| formula | space group | case | theory | computed direct band gap [eV] |
|---|---|---|---|---|
| HfSiC2 | P63mc | +0.8% biaxial strain in the (0001) plane | DFT-PBE | 1.204 |
| Bi3SbTe6 | - | sheet | rSCAN | 1.324 |
| Cu7InO4 | C2/m, #12 | +3.6% (001) biaxial strain | optB86b-vdW | 0.758 |
| cubic Br3PbRb | Pm-3m, #221 | P = 6 GPa | SCAN | 0.992 |